DFT (r2SCAN) predicts that ScZrPd$_{6}$ intermetallic (space group Fm$\bar{3}$m) has a bulk elastic modulus of 175 GPa.
DFT (r2SCAN) gives Hf$_{7}$TaNi$_{4}$ intermetallic (space group Imma) a bulk elastic modulus of 144 GPa.
r2SCAN+U predicts that the gallium vanadium oxide Ga$_{2}$V$_{4}$O$_{13}$ (space group C2/m) has a bulk elastic modulus of 142 GPa.
r2SCAN+rVV10 predicts that WZ indium monoarsenide has a bulk elastic modulus of 60 GPa. In the lab, InAs (zincblende, F-43m) shows a bulk modulus of 60 GPa.
DFT (r2SCAN) gives Sc4Mo3 (space group R-3) a bulk elastic modulus of 95 GPa.
r2SCAN+rVV10 predicts that NH4In4IBr4 (space group P-4) has a bulk elastic modulus of 18 GPa.
DFT (r2SCAN) gives the yttrium hafnium nitride YHf$_{3}$N$_{5}$ (space group Cmcm) a bulk elastic modulus of 225 GPa.
r2SCAN+U predicts that the titanium tungsten oxide TiWO$_{5}$ (space group I4) has a bulk elastic modulus of 172 GPa.
DFT (r2SCAN) predicts that the sodium aluminum arsenide Na$_{6}$AlAs$_{3}$ (space group P6$_{3}$/m) has a bulk elastic modulus of 26 GPa.
DFT (r2SCAN) gives hafnium dioxide (space group Pa$\bar{3}$) a bulk elastic modulus of 256 GPa. When HfO2 (PbCl2 type, Pnma) is measured, the bulk modulus is 340 GPa.
r2SCAN+rVV10 gives MgP$_{2}$Si$_{5}$ (space group P$\bar{4}$m2) a bulk elastic modulus of 88 GPa.
DFT (r2SCAN) gives Br$_{4}$Cl$_{2}$GeHf (space group P1) a bulk elastic modulus of 7 GPa.